First-principles data

Formula & Space group & Case & Theory & Remark & Result & lab value \\
\hline
ThZr2F12 & C2/m & holes & r2SCAN+SOC & The holes are so heavy that they may hop rather than move in bands, which the calculation assumes & Seebeck coefficient at 900 K (doping 1e+18 per cm³) 860 μV/K; Seebeck coefficient at 900 K (doping 1e+19 per cm³) 662 μV/K; Seebeck coefficient at 900 K (doping 1e+20 per cm³) 463 μV/K; Seebeck coefficient at 900 K (doping 1e+21 per cm³) 262 μV/K & - \\
Li2NaPO4 & Pnma & for T = 300 K & r2SCAN & - & frequency below which heat is carried (50%) 74 cm-1; frequency below which heat is carried (90%) 243 cm-1 & - \\
GaZn2CuTe4 & I-42m & - & HSE06+SOC & - & undoped Seebeck coefficient with scattering by density of states (900 K) -275 μV/K & - \\
ZnTe & F-43m & - & r2SCAN+rVV10 & - & highest mode slope 6.0 cm-1/GPa; highest mode Gruneisen parameter 1.72; least Gruneisen parameter of modes from 50 cm-1 1.72; bulk modulus 52 GPa & bulk modulus = 51 GPa (cubic ZnS type, mean cation polyhedral modulus, equals crystal's by symmetry) \\
tetragonal NbYO4 & - & - & r2SCAN & - & percent change of axes for 1 percent of volume (a) 0.27; percent change of axes for 1 percent of volume (c) 0.46 & - \\
BaSO3 & Pm & - & r2SCAN & - & largest Pockels coefficient 1.99 pm/V; largest n3r 9.83 pm/V; largest n3r over the permittivity along the field 1.23 pm/V & - \\
rhombohedral NdOF & - & hole-type charge carriers & HSE06 & - & Seebeck coefficient at 300 K (doping 1e+18 per cm³) 709 μV/K; Seebeck coefficient at 300 K (doping 1e+19 per cm³) 511 μV/K; Seebeck coefficient at 300 K (doping 1e+20 per cm³) 312 μV/K; Seebeck coefficient at 300 K (doping 1e+21 per cm³) 119 μV/K & - \\
CrW3S8 & P-6m2 & at 600 K & r2SCAN+rVV10 & - & frequency below which heat is carried (50%) 112 cm-1; frequency below which heat is carried (90%) 150 cm-1 & - \\